Calculated properties

Task: estimate the r²SCAN+rVV10 shifted to the HSE06 gap result for Ag2HgSnTe2S2 (C2).
Answer: calculated absorption threshold measured from the band-gap energy 0.02 eV, direct absorption onset at α = 10 μm⁻¹ 1.72 eV, optical absorption coefficient for vertical transitions at a wavelength of 589 nm 17 per μm and η_max of an ideal 0.5 μm thick solar cell (direct transitions only) 20.8 %

Q: What does r²SCAN+U give for CrTiIrO6 (P42nm)?
A: The site-resolved magnetic moment (Cr) is 2.24 μ_B and the site-resolved magnetic moment (Ir) is -0.69 μ_B.

Task: estimate the DFT-r2SCAN result for Dy2Mo3Si4 (P21/c).
Answer: elastic constant C46 3.1 GPa

Task: estimate the DFT-r2SCAN result for CeVO4Cl (C2/m).
Answer: distance between the nearest vanadium and oxygen atoms 1.68 Å, distance between the nearest cerium and oxygen atoms 2.23 Å and distance between the nearest cerium and chlorine atoms 2.79 Å

Q: What does DFT-r2SCAN give for ZrMn4P2 (P42/mnm)?
A: The Mn quadrupolar coupling magnitude is 25.8 MHz, the maximum manganese nuclear quadrupole resonance (NQR) frequency is 7.64 MHz, the zz component of the P electric-field-gradient tensor in its principal axis system is 1.77 ×10²¹ V/m² and the η of the EFG at P is 0.28.

Q: What does DFT-r2SCAN give for Li4CeNp3S8 (R-3m)?
A: The energy above the ground-state hull is 32 meV atom⁻¹, the cohesive energy (E_coh) is 4.88 eV atom⁻¹ and the mass density is 5.37 g/cm3.

Q: What does r²SCAN+rVV10 give for SrY4Se5 (R-3m)?
A: The V/N is 24.7 Å³ per atom.

Task: estimate the r²SCAN+rVV10 result for RbRaVS4 (P21/m).
Answer: energy above the ground-state hull 0.0 meV atom⁻¹, cohesive energy (E_coh) 4.42 eV atom⁻¹, mass density 3.99 g/cm3 and SOC-corrected formation energy -1.595 eV atom⁻¹

Task: estimate the r²SCAN+rVV10 result for palladium phosphide sulfide (Pbcn).
Answer: m_h* (DOS) 7.0 m_0, effective DOS N_v (T = 300 K) 4.7e+20 per cm³ and VB1–VB2 splitting 0.00 eV

Q: What does r²SCAN+U+rVV10 shifted to the HSE06 gap give for KCdCoCl5 (C2/c)?
A: The refractive index at 589 nm for light polarized almost perpendicular to the bc plane is 1.74, the b-axis refractive index at 589 nm is 1.76 and the n(589 nm) at 8° from c is 1.77.

Q: What does DFT-r2SCAN give for Y3Ga2Ge3 (I4cm)?
A: The imaginary part of the dielectric constant due to interband transitions at 0.5 eV is 48, the imaginary part of the dielectric constant due to interband transitions at 0.75 eV is 42, the imaginary part of the dielectric constant due to interband transitions at 1 eV is 40, the imaginary part of the dielectric constant due to interband transitions at 1.25 eV is 33, the imaginary part of the dielectric constant due to interband transitions at 1.5 eV is 27 and the imaginary part of the dielectric constant due to interband transitions at 2 eV is 23.

Q: What does r²SCAN+U give for UO(AsO4) (C2/c)?
A: The electron density-of-states effective mass is 5.0 m_0, the conduction-band effective DOS at 300 K is 2.8e+20 per cm³, the gap to the next-higher conduction band in the same spin channel is 0.18 eV, the m_h* (DOS) is 43 m_0, the effective DOS N_v (T = 300 K) is 7.1e+21 per cm³ and the spacing between the uppermost valence band and the next one of like spin is 0.96 eV.

Q: What does r²SCAN shifted to the HSE06 gap give for PbUO2(SeO3)2 (Pmc21)?
A: The RI (long-wavelength limit) is 1.95, the optical dielectric constant is 3.79, the refractive index n (λ = 589 nm) is 2.00, the long-wavelength birefringence is 0.127, the birefringence (λ = 589 nm) is 0.143 and the Abbe coefficient is 22.

Q: What does DFT-r2SCAN give for TbCuIn (P-62m)?
A: The D(E_F) is 0.37 per eV per atom.

Task: estimate the DFT-r2SCAN result for SrCu4P2 (R-3m).
Answer: compression modulus 97 GPa

Q: What does DFT-r2SCAN give for Ca2NiRh4Sb3 (P-4m2)?
A: The D(E_F) is 0.60 per eV per atom.

Q: What does DFT-r2SCAN give for Ti3Si (I-4)?
A: The modulus of rigidity is 65.4 GPa, the Young's modulus E is 168 GPa, the Poisson's ratio σ is 0.28, the mass density is 4.38 g/cm3, the bulk modulus (K) is 130 GPa and the universal elastic anisotropy index is 0.24.

Task: estimate the DFT-HSE06 result for Ca2Y3Si3O13 (P63/m).
Answer: calculated E_g 1.47 eV

Q: What does DFT-r2SCAN give for CrMnZn2 (Pm)?
A: The ħω_p is 3.68 eV, the root mean square (RMS) electron velocity on the Fermi surface is 4.29 ×10⁵ m/s, the λ × ρ_0 is 16.7 ×10⁻¹⁶ Ω m², the lowest free-carrier plasma energy is 2.83 eV, the maximum Drude plasma frequency is 4.77 eV and the ρ_0λ along the best axis is 10.2 ×10⁻¹⁶ Ω m².

Q: What does DFT-r2SCAN give for Ti6Nb5Pd (Immm)?
A: The net magnetic moment μ is 0.00 μB/atom.

Q: What does r²SCAN+rVV10 give for La4SnBiTe2 (P2/m)?
A: The worst-axis ρ_0λ is 34.9 ×10⁻¹⁶ Ω m².

Q: What does DFT-r2SCAN give for YMg5Rh6 (Cmmm)?
A: The reflectivity at 450 nm is 51 %, the reflectivity at 550 nm is 56 %, the reflectivity at 633 nm is 58 % and the reflectivity at 650 nm is 58 %.

Task: estimate the r²SCAN + SOC result for ordered InSe0.75S0.25 (Pmn21).
Answer: valence-band spin splitting 0.00 meV and conduction band spin-splitting energy 0.00 meV

Task: estimate the DFT-r2SCAN result for ScTi3 (Pmmn).
Answer: Sc 3d PDOS per atom integrated over occupied states 2.0, E_F-referenced center of mass of the occupied Sc 3d partial DOS -1.21 eV, Ti 3d PDOS per atom integrated over occupied states 2.9 and E_F-referenced center of mass of the occupied Ti 3d partial DOS -1.06 eV